[HSE06] triclinic Zr₂Hf₈C₇N [P1], close pair: mean density of states in a window of roughly ±0.4 eV centred on E_F = 0.246 states/eV per atom
[rev-vdW-DF2] tetragonal SnCdS₂ [P4/mmm]: mean density of states in a window of roughly ±0.4 eV centred on E_F = 0.157 states/eV per atom
[PBEsol] tetragonal PtRuHfSi₂ [I4̄m2], Cu-on-Pt substitution, 1 in 5: mean density of states in a window of roughly ±0.4 eV centred on E_F = 0.404 states/eV per atom
[HSE06] TiMoSeTe3 [C2/m]: mean density of states in a window of roughly ±0.4 eV centred on E_F = 0.366 states/eV per atom
[BEEF-vdW] tetragonal Zn₂NiIr₂FeTa₂ [P4̄m2], neutral vacancy on the Ni sublattice, 32-atom cell: mean density of states in a window of roughly ±0.4 eV centred on E_F = 0.551 states/eV per atom
[r2SCAN+SOC] Sc4GaC2Bi [P-6m2], neutral Sc vacancy (site 1 of 2), 32-atom cell: mean density of states in a window of roughly ±0.4 eV centred on E_F = 0.439 states/eV per atom
[optPBE-vdW] orthorhombic Pd₅La [Cmmm]: mean density of states in a window of roughly ±0.4 eV centred on E_F = 0.730 states/eV per atom
[HSE06] orthorhombic PdMg₂Sr [Cmcm], Ba-on-Sr substitution, 1 in 8: mean density of states in a window of roughly ±0.4 eV centred on E_F = 0.476 states/eV per atom
[r2SCAN+D3(BJ)] 2H-tantalum disulfide, Sn-on-Ta substitution, 1 in 8 (remark: doubtful: the cells may differ in a second way, such as a distortion that only some of them made, so their differences needn't come from the stated change): mean density of states in a window of roughly ±0.4 eV centred on E_F = 0.457 states/eV per atom
[r2SCAN+rVV10] trigonal Nb₂Si₃C₅ [P3m1], N-on-C substitution (site 3 of 5), 1 in 20: mean density of states in a window of roughly ±0.4 eV centred on E_F = 0.314 states/eV per atom
[r2SCAN+D3(BJ)-ATM] trigonal Ti₂ScBa₃O₉ [P3̄m1], neutral vacancy on the Ba sublattice (site 1 of 2), 30-atom cell: mean density of states in a window of roughly ±0.4 eV centred on E_F = 0.307 states/eV per atom, maximum spin magnetic moment on a single atom = 0.803 μ_B
[PBEsol] tetragonal CuAgPS₄ [I4̄]: mean density of states in a window of roughly ±0.4 eV centred on E_F = 0.569 states/eV per atom
[r2SCAN] orthorhombic Al₂Cu₂PdFeHf₂ [Pmm2], neutral vacancy on the Hf sublattice, 32-atom cell: mean density of states in a window of roughly ±0.4 eV centred on E_F = 0.492 states/eV per atom, total spin moment m_s of the cell = 0.000 μ_B, maximum spin magnetic moment on a single atom = 2.402 μ_B
[PBEsol] rhombohedral Al₂Ag₄Mg [R3̄m], Sn-on-Mg substitution, 1 in 4: mean density of states in a window of roughly ±0.4 eV centred on E_F = 0.316 states/eV per atom
[optB86b-vdW] alpha-diplatinum silicide, Pb-on-Pt substitution, 1 in 16: mean density of states in a window of roughly ±0.4 eV centred on E_F = 0.367 states/eV per atom
[HISS] tetragonal In₃Zr [I4/mmm], neutral vacancy on the In sublattice (site 1 of 2), 36-atom cell: mean density of states in a window of roughly ±0.4 eV centred on E_F = 0.362 states/eV per atom
[vdW-DF3-opt2] SrRh5P2 [Immm]: mean density of states in a window of roughly ±0.4 eV centred on E_F = 0.616 states/eV per atom
[HSE06] tetragonal NiRhCa₂Ge₂ [P4̄m2], neutral vacancy on the Ni sublattice, 24-atom cell: mean density of states in a window of roughly ±0.4 eV centred on E_F = 0.534 states/eV per atom
[PBEsol] tetragonal Cu₃Ag₂ [P4₂/m], neutral Ag-on-Cu antisite defect (next to 6 Ag and 6 Cu), 30-atom cell: mean density of states in a window of roughly ±0.4 eV centred on E_F = 0.281 states/eV per atom
[HSE06] RuNi4Al5 [P4/mmm], Pb substituting for Al (site 3 of 3), 1 in 20: mean density of states in a window of roughly ±0.4 eV centred on E_F = 0.280 states/eV per atom
[HSE06] tetragonal CuIr₃ [P4/mmm]: mean density of states in a window of roughly ±0.4 eV centred on E_F = 0.541 states/eV per atom, G_Hill = 166.6 GPa, Young's modulus (Voigt–Reuss–Hill average) = 421.3 GPa, elastic stiffness c11 = 598.0 GPa, elastic stiffness c12 = 146.0 GPa, elastic stiffness c13 = 218.5 GPa
[r2SCAN+SOC] YPt6B2 [P-31m], Ga substituting for B, 1 in 6: mean density of states in a window of roughly ±0.4 eV centred on E_F = 0.302 states/eV per atom
[LDA] monoclinic Ag₃BaSb₂ [C2/m]: mean density of states in a window of roughly ±0.4 eV centred on E_F = 0.245 states/eV per atom
[HSE06] orthorhombic NaGe₆ [Cmcm]: mean density of states in a window of roughly ±0.4 eV centred on E_F = 0.267 states/eV per atom
[r2SCAN+D3(BJ)-ATM] monoclinic Al₅NbTi₄ [Cm], neutral native Nb interstitial, 30-atom cell (remark: doubtful: a label or description may not fit the structure that was computed): mean density of states in a window of roughly ±0.4 eV centred on E_F = 0.689 states/eV per atom
[HSE06] tetragonal CuCa₂N₂ [I4/mmm], neutral native Cu interstitial, 25-atom cell: mean density of states in a window of roughly ±0.4 eV centred on E_F = 0.384 states/eV per atom
[TM] orthorhombic BiIn₂Se₄ [Imma], As-on-Se substitution (next to 1 Bi and 3 In), 1 in 16: mean density of states in a window of roughly ±0.4 eV centred on E_F = 0.219 states/eV per atom
[HSE06] cubic IrBaGe [P2₁3], Cs-on-Ba substitution, 1 in 8: mean density of states in a window of roughly ±0.4 eV centred on E_F = 0.480 states/eV per atom
[HISS] orthorhombic Al₆Ni₂Co₃Rh [Fmmm]: mean density of states in a window of roughly ±0.4 eV centred on E_F = 0.193 states/eV per atom, spin polarization near the Fermi level = 15.49 %, maximum spin magnetic moment on a single atom = 1.537 μ_B
[PBEsol] orthorhombic V₃TiS₈ [Immm]: mean density of states in a window of roughly ±0.4 eV centred on E_F = 0.657 states/eV per atom, highest phonon frequency at q = 0 for the cell used in the calculation = 435.8 cm⁻¹
[vdW-DF-cx] monoclinic Cu₄Au [C2/m], neutral vacancy on the Cu sublattice, 30-atom cell: mean density of states in a window of roughly ±0.4 eV centred on E_F = 0.285 states/eV per atom
[r2SCAN+rVV10] orthorhombic Rh₂Mo [Pnma], Fe-on-Rh substitution (site 1 of 2), 1 in 16: mean density of states in a window of roughly ±0.4 eV centred on E_F = 0.638 states/eV per atom